First-principles data

(001)-oriented In2AuBa8 surface (space group C2/m), 22.7 Å thick film by r2SCAN+D4+SOC (remark: doubtful: it includes the strain energy of another functional's geometry) => γ_surf 0.5 J/m2
MnSe2O5 (space group C2/c), (001) surface, 10.2 Å film by MACE-MPA-0 (machine-learned potential) => γ_surf 0.2 J/m2
(100)-oriented Zn2Pt2Ba surface (space group I4/mmm), 6.5 Å thick film by AM05 (remark: doubtful: it includes the strain energy of another functional's geometry) => γ_surf 1.2 J/m2
(10-10)-oriented ZrHf2C2N surface (space group P-3m1), 8.4 Å thick film by r2SCAN+SOC (remark: doubtful: it includes the strain energy of another functional's geometry) => γ_surf 4.0 J/m2
Y4SiAs2Se (space group I-4m2), (100) surface, 8.6 Å film by r2SCAN+D3(BJ) (remark: doubtful: it includes the strain energy of another functional's geometry) => γ_surf 0.9 J/m2
(100)-oriented W4Ta surface (space group I4/m), 14.2 Å thick film by HSE06 hybrid DFT (remark: doubtful: it includes the strain energy of another functional's geometry) => γ_surf 4.0 J/m2
(010)-oriented CaHOAt surface (space group C2/m), 6.2 Å thick film by HSE06 hybrid DFT => γ_surf 0.3 J/m2
Ti2Pt3Cu3 (space group R32), (10-10) surface, 4.0 Å film by PET-OMat-S (machine-learned potential) => γ_surf 1.6 J/m2
(100)-oriented ordered In0.2Ga0.8Sb surface (space group I-4), 14.7 Å thick film by r2SCAN meta-GGA => γ_surf 0.7 J/m2
Na2Cu2ZrS4 (space group C2/m), (010) surface, 7.4 Å film by SCAN+rVV10 (remark: doubtful: it includes the strain energy of another functional's geometry) => γ_surf 0.8 J/m2
(100)-oriented MnScSi surface (space group P4/nmm), 9.4 Å thick film by r2SCAN meta-GGA (remark: doubtful: it includes the strain energy of another functional's geometry) => γ_surf 1.9 J/m2
(100)-oriented TiGeO4 surface (space group C2/m), 14.0 Å thick film by DFT-LDA (remark: doubtful: it includes the strain energy of another functional's geometry) => γ_surf 1.4 J/m2
SrZn2GeSi (space group I4mm), (100) surface, 4.3 Å film by PET-OMAD-S (machine-learned potential) => γ_surf 0.9 J/m2
(100)-oriented InLi2SbSe4 surface (space group I-4m2), 8.4 Å thick film by DFT (PBEsol) => γ_surf 0.3 J/m2
HfNiGa (space group P-62m), (10-10) surface, 11.8 Å film by PET-MAD-S 1.6 (machine-learned potential) => γ_surf 2.4 J/m2
Ta3WMo (space group C2/m), (010) surface, 4.5 Å film by SevenNet-0 (machine-learned potential) => γ_surf 2.5 J/m2
WCuAl (space group P3112), (0001) surface, 8.5 Å film by HSE06 hybrid DFT (remark: doubtful: it includes the strain energy of another functional's geometry) => γ_surf 1.8 J/m2
(001)-oriented AuO surface (space group C2/c), 5.1 Å thick film by MACE-MPA-0 (machine-learned potential) => γ_surf 0.8 J/m2
(010)-oriented Sn4OF6 surface (space group P2_12_12_1), 10.7 Å thick film by BLYP (remark: doubtful: it includes the strain energy of another functional's geometry) => γ_surf 0.0 J/m2
(100)-oriented NiRuScSi2 surface (space group I-4m2), 5.8 Å thick film by DFT (PBEsol) => γ_surf 2.3 J/m2
(001)-oriented CoZr2Ge surface (space group P2_1/m), 13.7 Å thick film by MACE-MPA-0 (machine-learned potential) => γ_surf 1.7 J/m2
(11-20)-oriented Ga3ZnCo4 surface (space group R-3m), 6.0 Å thick film by HISS (remark: doubtful: it includes the strain energy of another functional's geometry) => γ_surf -0.2 J/m2
(100)-oriented RhLaNP surface (space group P4/nmm), 3.9 Å thick film by r2SCAN meta-GGA => γ_surf 1.3 J/m2
(11-20)-oriented W4C3 surface (space group R-3m), 6.0 Å thick film by PET-OMat-S (machine-learned potential) => γ_surf 2.3 J/m2